Computed values

| Compound | Symmetry | Theory | Remark | Result |
|---|---|---|---|---|
| Ag2Sb (silver antimonide) | C2/c | SevenNet-l3i5 (machine-learned potential) | doubtful: it relaxed to a cell whose proportions differ from the given one's by over 8% | shear modulus (Hill average) 5.93 GPa; Young's modulus (Hill average) 17.30 GPa; Poisson's ratio (Hill average) 0.458; longitudinal speed of sound in a polycrystal 2.942 km/s; transverse speed of sound in a polycrystal 0.819 km/s; elastic Debye temperature 100.6 K |
| Sr2P2O7 | C2/m | MACE-MPA-0 (machine-learned potential) | - | shear modulus (Hill average) 30.46 GPa; Young's modulus (Hill average) 81.02 GPa; Poisson's ratio (Hill average) 0.330; longitudinal speed of sound in a polycrystal 5.881 km/s; transverse speed of sound in a polycrystal 2.962 km/s; elastic Debye temperature 399.3 K |
| KScS2 (potassium scandium sulfide) | P-3m1 | PET-OMat-S+D3(BJ) (machine-learned potential) | - | shear modulus (Hill average) 31.60 GPa; Young's modulus (Hill average) 79.06 GPa; elastic constant C11 97.93 GPa; elastic constant C12 32.62 GPa; elastic constant C13 25.56 GPa; elastic constant C33 113.2 GPa |
| Sn3Ge2CPb2 | R3m | PET-MAD-S 1.6 (machine-learned potential) | - | shear modulus (Hill average) 15.14 GPa; Young's modulus (Hill average) 40.77 GPa; elastic constant C11 64.46 GPa; elastic constant C12 32.49 GPa; elastic constant C13 30.94 GPa; elastic constant C33 84.58 GPa |
| Li2PtSb (lithium platinum antimonide) | F-43m | PET-OMAD-S (machine-learned potential) | - | shear modulus (Hill average) 27.53 GPa; Young's modulus (Hill average) 74.50 GPa; elastic constant C11 93.81 GPa; elastic constant C12 79.82 GPa; elastic constant C44 62.17 GPa; Poisson's ratio (Hill average) 0.353 |
| Ca2IrH5 (calcium iridium hydride) | I4mm | MACE-MPA-0 (machine-learned potential) | - | shear modulus (Hill average) 37.89 GPa; Young's modulus (Hill average) 92.68 GPa; elastic constant C11 96.31 GPa; elastic constant C12 31.01 GPa; elastic constant C13 33.05 GPa; elastic constant C33 117.1 GPa |
| Pb4S3Se | Pmmm | DFT-PBEsol | - | shear modulus (Hill average) 31.84 GPa; Young's modulus (Hill average) 80.79 GPa; Poisson's ratio (Hill average) 0.269; longitudinal speed of sound in a polycrystal 3.572 km/s; transverse speed of sound in a polycrystal 2.009 km/s; elastic Debye temperature 223.5 K |
| In2AlN2As | P3m1 | PET-OMat-S (machine-learned potential) | - | shear modulus (Hill average) 25.87 GPa; Young's modulus (Hill average) 70.65 GPa; elastic constant C11 117.5 GPa; elastic constant C12 62.52 GPa; elastic constant C13 69.10 GPa; elastic constant C33 162.0 GPa |
| SrN2 | I4/mmm | PET-OMAD-S (machine-learned potential) | - | shear modulus (Hill average) 28.15 GPa; Young's modulus (Hill average) 75.39 GPa; elastic constant C11 91.28 GPa; elastic constant C12 79.89 GPa; elastic constant C13 20.92 GPa; elastic constant C33 313.4 GPa |
| AgMg2GaO4 (silver magnesium gallium oxide) | I-42m | SevenNet-0 (machine-learned potential) | - | shear modulus (Hill average) 34.30 GPa; Young's modulus (Hill average) 93.03 GPa; elastic constant C11 149.5 GPa; elastic constant C12 99.48 GPa; elastic constant C13 93.87 GPa; elastic constant C33 112.8 GPa |
| SrAgI5Br | P1 | PET-OMAD-S (machine-learned potential) | - | shear modulus (Hill average) 4.23 GPa; Young's modulus (Hill average) 11.00 GPa; highest zone-centre vibration of the computed cell 162.2 cm⁻¹; energy of mixing from SrAgBr6 and SrAgI6 in the P-1 structure 12.62 meV/atom; Poisson's ratio (Hill average) 0.301; longitudinal speed of sound in a polycrystal 1.779 km/s |
| Sc2In2Y3N7 (scandium indium yttrium nitride) | R3m | PET-OMat-S (machine-learned potential) | - | shear modulus (Hill average) 94.13 GPa; Young's modulus (Hill average) 237.0 GPa; elastic constant C11 314.6 GPa; elastic constant C12 100.5 GPa; elastic constant C13 83.82 GPa; elastic constant C33 310.2 GPa |